DFT results

r2SCAN+rVV10 run on rhombohedral Br8 Na1 Rb4 Tl3 (space group R-3m) finished: hole effective mass in the ab plane = 2.6 m_e, c-axis hole mass mh,c = 5.4 m_e
DFT-r2SCAN run on monoclinic Al1 C1 Na2 O7 P1 (space group P2_1/m) finished: hole effective mass mh* at 14° from [100] = 19 m_e, effective mass of holes in the b direction = 27 m_e, mh at 14° to the (001) plane normal = 29 m_e